Compound  Case  Functional  Shortest bond from adsorbate O to surface In [Å]  Largest change in Co-C bond length on adsorption [Å]  Largest change in C-C bond length on adsorption [Å]
CoCp(CO)2 adsorbed on fluorinated bixbyite In2O3(111), with 3.4 bridging F per nm²  coverage 0.56 × 10¹⁴ cm⁻², molecular state  r2SCAN+rVV10  2.58  0.017  -0.013